Calculated properties

[r2SCAN+U] Y16Mo15O48As (space group P-1): B0 = 184 GPa
[HSE06, as a correction to r2SCAN+rVV10] AgSi2P3 (space group Cc), (010) surface, against: water: ionisation energy calculated with HSE06 = 5.19 eV, electron affinity (EA) from the HSE06 hybrid functional = 4.31 eV
[r2SCAN+rVV10] Bi2TeBr (space group R-3m): enthalpy of formation = -0.39 eV per atom
[r2SCAN+U] Fe4Mn2BaO11 (space group P63/mmc): theoretical density = 5.60 g/cc, energy relative to competing phases = 51 meV per atom
[r2SCAN] ZrCaN2 (space group I41/amd): enthalpy of formation = -1.68 eV per atom
[HSE06] Ca4LaO10B3 (space group Cm): theoretical Eg^dir = 6.07 eV
[G0W0 from r2SCAN (with r2SCAN's spin-orbit coupling added)] BaGa2SiS6 (space group P1): theoretical G0W0+SOC direct band gap = 4.48 eV, theoretical minimum direct gap minus fundamental gap from G0W0 with spin-orbit coupling = 0.15 eV
[r2SCAN] Mn3FeCo4 (space group P4/mmm), (104) surface: E_vac − EF = 4.43 eV
[r2SCAN] Ni3Pu2Si (space group P63/mmc): theoretical density = 12.66 g/cc, energy relative to competing phases = -29 meV per atom, cohesive energy (E_coh) = 4.69 eV per atom, DOS at EF = 0.84 per eV per atom
[r2SCAN] Ga3Fe2Mn4 (space group I4/mmm): average volume per atom = 13.6 Å³/atom
[r2SCAN] Be2GeSiP4 (space group I-4): ion-clamped dielectric constant (r²SCAN) = 9.15
[HSE06+D3] Bi3SbTe6 (space group R3m): enthalpy of formation = -0.22 eV per atom